DFT results

Compound, Symmetry, Case, Functional, Remark, Result
cubic In2O3, -, "S_O, μ_tot(q = +1) = 1 μB, μ_tot(q = 0) = 0 μB", HISS, one charge is never the lowest (negative U); such values missed their lab check, "relaxation energy (charge +1, from the geometry of charge 0) 1.00 eV; Huang Rhys factor (charge +1, from the geometry of charge 0) 34; effective phonon energy (charge +1, along the +1/0 configuration coordinate) 25 meV; relaxation energy (charge 0, from the geometry of charge +1) 1.57 eV; Huang Rhys factor (charge 0, from the geometry of charge +1) 47; effective phonon energy (charge 0, along the +1/0 configuration coordinate) 31 meV"
zinc blende SiGe, -, "Rh_Si, ordered-alloy cell, N↑ − N↓ equivalent to 1 μB with defect charge 0 and 0 μB with defect charge -1", r2SCAN meta-GGA, the same atoms are lower as another defect; such values missed their lab check, "relaxation energy (charge 0, from the geometry of charge -1) 0.17 eV; Huang Rhys factor (charge 0, from the geometry of charge -1) 16; effective phonon energy (charge 0, along the 0/-1 configuration coordinate) 10 meV; relaxation energy (charge -1, from the geometry of charge 0) 0.13 eV; Huang Rhys factor (charge -1, from the geometry of charge 0) 11; effective phonon energy (charge -1, along the 0/-1 configuration coordinate) 12 meV"
alpha-Al2O3, R-3c, "P_O, μ_tot(q = 0) = 1 μB, μ_tot(q = -1) = 0 μB", DD-r2SCAN, such values missed their lab check, "relaxation energy (charge 0, from the geometry of charge -1) 1.23 eV; Huang Rhys factor (charge 0, from the geometry of charge -1) 16; effective phonon energy (charge 0, along the 0/-1 configuration coordinate) 66 meV; relaxation energy (charge -1, from the geometry of charge 0) 1.25 eV; Huang Rhys factor (charge -1, from the geometry of charge 0) 16; effective phonon energy (charge -1, along the 0/-1 configuration coordinate) 67 meV"
AlN, -, "H_i, M_tot = 0 μ_B at q = +1, M_tot = 1 μ_B at q = 0, metastable state at q = 0", r2SCAN meta-GGA, one charge is never the lowest (negative U); from an extrapolated curve; such values missed their lab check, "relaxation energy (charge 0, from the geometry of charge +1) 1.37 eV; Huang Rhys factor (charge 0, from the geometry of charge +1) 32"
4H-SiC, P63mc, "Ga on Si's site next to a vacancy of C, on the hexagonal site of Si and the quasi-cubic site of C, net spin 0 μB at charge +1 and 1 μB at charge 0", r2SCAN meta-GGA, such values missed their lab check, "relaxation energy (charge +1, from the geometry of charge 0) 0.47 eV; Huang Rhys factor (charge +1, from the geometry of charge 0) 10; effective phonon energy (charge +1, along the +1/0 configuration coordinate) 41 meV; relaxation energy (charge 0, from the geometry of charge +1) 0.43 eV; Huang Rhys factor (charge 0, from the geometry of charge +1) 9.5; effective phonon energy (charge 0, along the +1/0 configuration coordinate) 40 meV"
diamond cubic Si, Fd-3m, "Se on Si's site next to a vacancy of Si, net spin 2 μB at charge 0 and 1 μB at charge -1", HSE06 hybrid DFT, the spin is unsure; such values missed their lab check, "relaxation energy (charge 0, from the geometry of charge -1) 0.20 eV; Huang Rhys factor (charge 0, from the geometry of charge -1) 11; effective phonon energy (charge 0, along the 0/-1 configuration coordinate) 18 meV; relaxation energy (charge -1, from the geometry of charge 0) 0.17 eV; Huang Rhys factor (charge -1, from the geometry of charge 0) 9.9; effective phonon energy (charge -1, along the 0/-1 configuration coordinate) 17 meV"
monoclinic HfO2, -, "W_Hf, μ_tot(q = +1) = 1 μB, μ_tot(q = 0) = 2 μB", r2SCAN meta-GGA, such values missed their lab check, "relaxation energy (charge +1, from the geometry of charge 0) 0.89 eV; Huang Rhys factor (charge +1, from the geometry of charge 0) 18; effective phonon energy (charge +1, along the +1/0 configuration coordinate) 43 meV; relaxation energy (charge 0, from the geometry of charge +1) 0.91 eV; Huang Rhys factor (charge 0, from the geometry of charge +1) 18; effective phonon energy (charge 0, along the +1/0 configuration coordinate) 42 meV"
β-Si3N4, P63/m, "Sb_Si, M_tot = 1 μ_B at q = 0, M_tot = 0 μ_B at q = -1, metastable state at q = 0", DD-r2SCAN, it has rearranged away from the named sites; one charge is never the lowest (negative U); such values missed their lab check, "relaxation energy (charge 0, from the geometry of charge -1) 0.95 eV; Huang Rhys factor (charge 0, from the geometry of charge -1) 12; effective phonon energy (charge 0, along the 0/-1 configuration coordinate) 69 meV; relaxation energy (charge -1, from the geometry of charge 0) 1.01 eV; Huang Rhys factor (charge -1, from the geometry of charge 0) 12; effective phonon energy (charge -1, along the 0/-1 configuration coordinate) 77 meV"